Calculations on solid Ti(C14H18)(Me)2 (C14H18 has SMILES CC1=C(C)C2=C(C)C(C)=C(C)C2=C1C) (molecular crystal, space group P21/c, 4 formula units per primitive cell) with rev-vdW-DF2 yield a density of 1.218 g/cm³ and a lattice constant along the unique axis of 9.972 Å.
Calculations on polar orthorhombic (Pca21) HfO2 with Er on 6.25% of the cation sites and compensating vacancies on 1.56% of the O sites (stress-free, one quasi-random Hf30Er2O63 cell) with r2SCAN+rVV10 yield a density of 10.390 g/cm³ and an effective polar phonon frequency of 306 cm-1.